Sb2 Te3 [No. 12], mobile holes (h⁺) / r2SCAN + SOC (remark: The undoped crystal's own electrons and holes change the coefficient by 10 μV/K or more up to 10¹⁹ per cm³ at 600 K and up to 10²⁰ at 900 K, and the second set's often at heavier doping and lower temperature too. Those values, of which some even have their sign reversed, hang on the gap, and on giving electrons and holes the same relaxation time. r2SCAN usually makes a gap too narrow. HSE06 gives these bands a gap of 0.38 eV) / Seebeck coefficient at 600 K (doping 1e+18 per cm³) 24 μV/K / Seebeck coefficient at 600 K (doping 1e+19 per cm³) 266 μV/K / Seebeck coefficient at 600 K (doping 1e+20 per cm³) 178 μV/K / Seebeck coefficient at 600 K (doping 1e+21 per cm³) 66 μV/K
Ge1 Sb2 Te4 [No. 160], n-type conduction / r2SCAN + SOC (remark: The undoped crystal's own electrons and holes change the coefficient by 10 μV/K or more up to 10¹⁹ per cm³ at 300 K, up to 10²⁰ at 600 K and up to 10²⁰ at 900 K, and the second set's often at heavier doping and lower temperature too. Those values, of which some even have their sign reversed, hang on the overlap, and on giving electrons and holes the same relaxation time. r2SCAN can close a real gap. HSE06 gives these bands no gap) / Seebeck coefficient at 600 K (doping 1e+18 per cm³) 24 μV/K / Seebeck coefficient at 600 K (doping 1e+19 per cm³) 13 μV/K / Seebeck coefficient at 600 K (doping 1e+20 per cm³) -60 μV/K / Seebeck coefficient at 600 K (doping 1e+21 per cm³) -104 μV/K